Simulation summary

Within r²SCAN, a (011)-oriented orthorhombic LaIn2 surface (Imma) (terminated by La over In) is found to have a tensile surface stress averaged over directions of 0.9 N/m.

a (10-1)-oriented monoclinic CuCo(PO4)2 surface (P2_1/m) (terminated by 3 O over Co) was studied in r²SCAN, where its tensile surface stress averaged over directions equals 0.3 N/m.

Within r²SCAN+rVV10, the (100) surface of In4SbAs3 (P-43m) (ending in half a plane of SbAs over 2 In) is found to have a tensile surface stress averaged over directions of 1.0 N/m.

Within r²SCAN+rVV10, a (100)-oriented orthorhombic GeTaS3 surface (Pnma) (terminated by Ge over S) is found to have a tensile surface stress averaged over directions of 0.1 N/m.